thermal ALD of WSi2 on Si-terminated tetragonal WSi2(112) from WBr5, then SiHCl3, then H2, doses: 10 Pa for 2 s then 100 Pa for 10 s then 100 Pa for 10 s, with 5 s purges by a mean-field microkinetic model on RPBE//rev-vdW-DF2 (worse than guessing on published processes) (remark: this model missed its lab check; growth from the precursor alone may be false; some by-products' volatility is assumed; saturation is unsure, as dense layers rebuild the surface; no growth of WSi2; that may be false, as this functional puts deposition too far uphill) => net GPC (Si, 200 °C) -0.064 atoms/nm², net GPC (W, 200 °C) -0.032 atoms/nm², net GPC (Si, 300 °C) 0.00 atoms/nm², net GPC (W, 300 °C) 0.040 atoms/nm²
plasma-free, thermal ALD of TiSi₂ on the Si-terminated (111) face of its C54 polymorph, dosing Ti(CH₃CH(CH₃)O)4 before SiH₂I₂, doses: 10 Pa for 2 s then 100 Pa for 10 s, with 5 s purges by a mean-field microkinetic model on rev-vdW-DF2 (worse than guessing on published processes) (remark: this model missed its lab check; the model has no sink for the precursor's carbon, so any that stays limits growth; saturation is unsure, as dense layers rebuild the surface; no growth of TiSi2, with solid SiC favoured; that may be false, as this functional puts deposition too far uphill) => net GPC (Si, 300 °C) 0.00 atoms/nm², net GPC (Ti, 300 °C) 0.00 atoms/nm², net GPC (Si, 400 °C) 0.00 atoms/nm², net GPC (Ti, 400 °C) 0.00 atoms/nm²
TaI₅/Si₂Cl₆/H₂ thermal ALD of TaSi₂ (dosed in that order) on Si-terminated TaSi₂(101̄2), doses: 10 Pa for 2 s then 100 Pa for 10 s then 100 Pa for 10 s, with 5 s purges by a mean-field microkinetic model on r2SCAN+rVV10//rev-vdW-DF2 (worse than guessing on published processes) (remark: this model missed its lab check; growth from the precursor alone may be false; etching; that may be false, as this functional puts deposition too far uphill; the amount may depend on the film's assumed reach) => net GPC (Si, 400 °C) -9.3 atoms/nm², net GPC (Ta, 400 °C) -4.6 atoms/nm²